Compound & Symmetry & Method & Energy of formation [eV/atom] \\
\hline
CeZr2N4 & R-3m & DFT-r2SCAN & -1.7 \\
tetragonal Bi$_2$Cu$_2$InO$_4$S$_2$ & I4/mmm & r2SCAN+rVV10 & -1.1 \\
orthorhombic Mg$_5$Ni$_2$Y & Immm & DFT-r2SCAN & -0.1 \\
orthorhombic RhW & Pmma & DFT-r2SCAN & -0.1 \\